MoCu2Br6 (space group #148); HSE; total magnetic moment per atom 0.22 μB/atom
Cd2AgV (space group #123); LDA; total magnetic moment per atom 0.00 μB/atom